Computed values

When NiAl3 (Pnma) (0.2 atomic percent excess aluminum) is calculated with PBEsol + dilute-defect thermodynamics (remark: the same calculation in r2SCAN missed its lab check on diffusion in compounds; a lower path may exist), the effective diffusion activation energy, Ni vacancy mechanism, c direction, 300 °C, including vacancy formation and migration is 2.62 eV, the Arrhenius activation energy of Dc for the Al antisite-vacancy pair at 300 °C, including defect formation and migration is 2.95 eV and the Arrhenius activation energy of Dc for the Ni antisite-vacancy pair at 300 °C, including defect formation and migration is 5.36 eV.
When dinickel silicide (Pnma) (0.2 atomic percent excess silicon) is calculated with r2SCAN + dilute-defect thermodynamics (remark: this method missed its lab check on diffusion in compounds), the effective activation energy for Ni vacancy-mediated diffusion along the a axis at 300 °C (formation + migration) is 1.40 eV, the Arrhenius activation energy of Da for the Si antisite-vacancy pair at 300 °C, including defect formation and migration is 1.11 eV, the effective activation energy for Ni interstitial-mediated diffusion along the a axis at 300 °C (formation + migration) is 4.46 eV and the effective activation energy for Si interstitial-mediated diffusion along the a axis at 300 °C (formation + migration) is 3.52 eV.